When Au_i in tetragonal germania is calculated with r2SCAN with HSE06 band edges (remark: a lower state may be missing; spin-orbit coupling matters here, and is left out; less sure for a partly filled d or f shell; a charge may not be stable; an unsure finite-size correction; the host's gap may be too narrow), the (+5/+4) level relative to the valence band maximum is 0.14 eV and the (+5/+4) level's depth below the conduction band minimum is 3.61 eV.

We ran r2SCAN with HSE06 band edges on P on Mg's site in MgZnO2 in Pmc21 (an ordered alloy) (remark: an unsure finite-size correction; the host's gap may be too narrow) and found that its (+3/+1) level relative to the valence band maximum is 3.12 eV and its (+3/+1) level's depth below the conduction band minimum is 0.75 eV.

When interstitial Pd in BN in F-43m is calculated with G₀W₀@r2SCAN + r2SCAN relaxation energies (remark: a lower state may be missing; not converged with the cell's size; less sure for a partly filled d or f shell; an unsure finite-size correction; the host's gap may be too narrow; not checked against measurements), the (+2/0) level relative to the valence band maximum is 2.67 eV.

We ran HSE06 on the (v_Ga + Mg_Ga) complex in wurtzite gallium(III) nitride in No. 186 (total magnetic moment 1 μB for q = +1 and 0 μB for q = 0) and found that its (+1/0) level relative to the valence band maximum is 1.07 eV and its (+1/0) level's depth below the conduction band minimum is 2.14 eV.

We ran HSE06 on Ru_Al in tetragonal ordered Ga0.5Al0.5Sb in No. 115 (ordered alloy) (remark: spin-orbit coupling matters here, and is left out; less sure for a partly filled d or f shell; a charge may not be stable) and found that its (-1/-2) level relative to the valence band maximum is 1.05 eV and its (-1/-2) level's depth below the conduction band minimum is 0.04 eV.

We ran HSE06 on Bi on Al's site in In3AlAs4 in P-43m (an ordered alloy) (remark: spin-orbit coupling matters here, and is left out; a charge may not be stable) and found that its (+2/+1) level relative to the valence band maximum is 0.25 eV and its (+2/+1) level's depth below the conduction band minimum is 0.78 eV.

We ran HSE06 on P_i in tetragonal ZrSiO4 (zirconium orthosilicate) in No. 141 (remark: a lower state may be missing; the guest may have taken a host atom's site; an unsure finite-size correction; the host's gap may be too narrow; this method missed its lab check) and found that its (+5/+3) level relative to the valence band maximum is 2.89 eV and its (+5/+3) level's depth below the conduction band minimum is 3.57 eV.

When C on O's site in hexagonal La2O3 in P-3m1 (net spin 1 μB at charge +3 and 2 μB at charge +2, in a metastable form at charge +3) is calculated with HSE06 (remark: one charge is never the lowest (negative U)), the (+3/+2) level relative to the valence band maximum is 1.99 eV and the (+3/+2) level's depth below the conduction band minimum is 3.25 eV.